formula & method & shortest adsorbate-to-substrate Cl–Mo bond distance [Å] & shortest adsorbate-to-substrate Si–Mo bond distance [Å] & longest Cl–Si bond in the adsorbed species [Å] \\
\hline
SiCl$_{2}$ on Mo(110) & rev-vdW-DF2 & 2.58 & 2.42 & 2.29 \\